Calculated properties

| Compound | Functional | Remark | Result |
|---|---|---|---|
| cubic CoSi2 (111)/cubic GeTe (111) | r²SCAN+rVV10 | this method failed a lab check: work of separation | interfacial work of separation 0.86 J/m² |
| Cr/GaP (001) | r2SCAN | - | interfacial energy γ 1.12 J/m² |
| Li/InAs (110) | r2SCAN | - | interfacial energy γ -3.14 J/m² |
| trigonal Si3N4 (10-10)/tetragonal BaTiO3 (110) | r²SCAN+rVV10 | - | interfacial work of separation 2.90 J/m²; smallest cross-interface atomic separation 1.66 Å; interface dipole 4.70 eV |